First-principles data

formula  symmetry  case  theory  result
AgGaGeO4  No. 82  at 300 kelvin  r2SCAN  median MFP of heat-carrying phonons 17 nm; median phonon group velocity (heat-carrying modes) 1.8 km/s; median relaxation time τ of the heat carriers 9.7 ps
zinc indium telluride (ZnIn2Te4)  No. 82  mobile electrons  r²SCAN with spin–orbit coupling  peak relaxation-time-normalized power factor at 300 K with S at least 100 μV K⁻¹ in absolute value 7.3 ×10¹⁰ W/(m K² s); peak relaxation-time-normalized power factor at 600 K with S at least 100 μV K⁻¹ in absolute value 35 ×10¹⁰ W/(m K² s)